DFT results

* Zr2N (I41/amd), +1.5% biaxial strain in the (001) plane: HSEsol density of electronic states g(E) within roughly 0.2 eV on either side of the Fermi level 0.327 states/eV per atom, ΔE vs. the undeformed cell 9.035 meV per atom, average in-plane stress (σ_xx + σ_yy)/2 (tensile > 0) 5.798 GPa
* fcc Ca, +3% [111] uniaxial strain: PBEsol density of electronic states g(E) within roughly 0.2 eV on either side of the Fermi level 1.233 states/eV per atom, mean Fermi speed 3.689 10⁵ m/s, direction-averaged ω_p 4.087 eV, ab-plane unscreened plasma frequency 4.104 eV, bare c-axis plasma frequency ω_p,c 4.054 eV, direction-averaged ρλ 12.20 10⁻¹⁶ Ω m²
* Au1 Ni2 Pt3 (P4/mmm), at a pressure of 5 GPa: LDA density of electronic states g(E) within roughly 0.2 eV on either side of the Fermi level 1.504 states/eV per atom, near-E_F spin polarization -17.17 %, max. atomic spin moment m_s 0.435 μ_B
* La1 Ni2 Sc1 (Amm2): LDA density of electronic states g(E) within roughly 0.2 eV on either side of the Fermi level 0.754 states/eV per atom, mean Fermi speed 3.348 10⁵ m/s
* Mg4IrAuSn2 (P-6m2): r2SCAN density of electronic states g(E) within roughly 0.2 eV on either side of the Fermi level 0.224 states/eV per atom
* Au1 In4 Sb5 (R3m): PBEsol density of electronic states g(E) within roughly 0.2 eV on either side of the Fermi level 0.427 states/eV per atom
* As1 Te1 Y2 (R-3m), keeping the Y2PTe lattice: SCAN density of electronic states g(E) within roughly 0.2 eV on either side of the Fermi level 0.348 states/eV per atom, mean Fermi speed 6.588 10⁵ m/s
* Co2 Sb2 V1 W1 (P-4m2): HSE06 density of electronic states g(E) within roughly 0.2 eV on either side of the Fermi level 0.172 states/eV per atom, near-E_F spin polarization 93.60 %, max. atomic spin moment m_s 2.403 μ_B